First-principles data

With WC, we obtain for Fr₂BaSrF₆ (Fm3̄m, No. 225) (remark: doubtful: it includes the strain energy of another functional's geometry) a mixing enthalpy with respect to Pm3̄m FrSrF₃ and Pm3̄m FrBaF₃ of -0.647 meV/atom.